With r2SCAN + spin-orbit coupling, we obtain for electrons in CaAl₂Se₄ in Cccm, no. 66 a S (600 K, doping 1e+18 cm⁻³) of -657 uV/K, a S (600 K, doping 1e+19 cm⁻³) of -460 uV/K, a S (600 K, doping 1e+20 cm⁻³) of -273 uV/K and a S (600 K, doping 1e+21 cm⁻³) of -115 uV/K.